Simulation summary

compound	symmetry	theory	result
MgCoMn3O8	C2/m, No. 12	r²SCAN+U	distance between the nearest cobalt and oxygen atoms 1.89 Å; distance between the nearest manganese and oxygen atoms 1.90 Å; distance between the nearest magnesium and oxygen atoms 2.02 Å
C4H10N4S2	P21/c	r²SCAN+rVV10	electron effective mass m_e* along the b direction 1.9 mₑ; m_e* at 22° from [10−1] 2.4 mₑ; m_e* at 22° from [101] 4.2 mₑ